First-principles data

At the ωB97X-D3(BJ) level, the reactant complex of the gas-phase ligand exchange PtF6 + BCl3 → PtClF5 + BCl2F (triplet) shows a Pt-F distance (bond that the reaction breaks) of 2.13 Å, a Pt-F Mayer bond order (bond that the reaction breaks) of 0.23, a B-Cl distance (bond that the reaction breaks) of 1.87 Å, a B-Cl Mayer bond order (bond that the reaction breaks) of 0.94, a Pt-Cl distance (bond that the reaction forms) of 3.74 Å and a Pt-Cl Mayer bond order (bond that the reaction forms) of 0.00.
According to r²SCAN+rVV10//rev-vdW-DF2, the reaction Ni(Me-amd)* → Ni(CH3NC(CH3)NCH2)* + H* on Al-terminated NiAl(100) (Me-amd: N,N'-dimethylacetamidinate) (remark: this method puts whole depositions too far uphill) has a reaction energy (each species adsorbed separately) of -0.19 eV.